First-principles data

When LuTlTe$_{2}$ in R-3m is calculated with optB88-vdW, the average volume per atom is 34 Å³ per atom.
When Sc2ZnO4 in R3m is calculated with rigid-ion Morse (force field), the average volume per atom is 12 Å³ per atom.
When CuGaC4N4 in P-43m (+0.75% uniaxial strain along [111]) is calculated with GGA-PBEsol, the average volume per atom is 19 Å³ per atom.
We ran HSE on elpasolite Cs$_{2}$LiLuCl$_{6}$ and found that its average volume per atom is 29 Å³ per atom.
When Ca$_{4}$SSe$_{3}$ in Cmmm (under biaxial strain of -2.4% in the (001) plane) is calculated with r²SCAN, the average volume per atom is 25 Å³ per atom.
When Ca3Mg in P63/mmc is calculated with MEAM (force field), the average volume per atom is 37 Å³ per atom.
We ran rVV10 on ZrPt$_{2}$S$_{5}$Se in Cm and found that its average volume per atom is 22 Å³ per atom.
We ran AM05 on Ag$_{6}$TaNbS$_{8}$ in P-4m2 and found that its average volume per atom is 27 Å³ per atom.
When Hf2CCd in R3m is calculated with GGA-PBEsol, the average volume per atom is 17 Å³ per atom.
When TaWRu in Amm2 is calculated with HSE12, the average volume per atom is 16 Å³ per atom.
When PbSn$_{5}$S$_{6}$ in C2/m is calculated with r²SCAN, the average volume per atom is 25 Å³ per atom.
When Mo3IrRuAl3 in P3m1 is calculated with r2SCAN+rVV10, the average volume per atom is 16 Å³ per atom.